r²SCAN run on orthorhombic CuAsF7 (Imma, #74) finished: rms displacement of Cu along the a axis at 298 K = 0.084 angstrom, RMS atomic displacement (Cu, b axis, 298 K) = 0.127 angstrom, rms thermal displacement of Cu atoms parallel to c at 298 K = 0.141 angstrom, rms displacement of As along the a axis at 298 K = 0.116 angstrom, RMS atomic displacement (As, b axis, 298 K) = 0.138 angstrom, rms thermal displacement of As atoms parallel to c at 298 K = 0.154 angstrom